{"compound": "amorphous Si₃N₄ surface with 4.3 NH₂ nm⁻² and 4.3 NH nm⁻²", "system": "HfCl4 adsorbed on a full inhibitor layer of trichloro(propyl)silane (bound by Si(nPr)Cl3 + H* → SiC3H7Cl2* + HCl; 2.6 per nm²), A = 1.16 nm² per cell", "method": "r2SCAN+rVV10", "remark": "one patch of a glass that a learned potential made; the slab has a lower form", "minimum Hf(molecule)–Cl(inhibitor) distance [Å]": 3.06, "vertical position of the precursor's Hf atom relative to the topmost non-hydrogen atom of the unperturbed layer, positive above [Å]": -0.2, "net charge of the adsorbed molecule by Bader charge analysis [e]": -0.02}